r2SCAN meta-GGA run on Mn3As4 (C2/m) finished: bulk modulus K = 59 GPa
r2SCAN+rVV10 run on V5CrF24 (P-1) finished: bulk modulus K = 30 GPa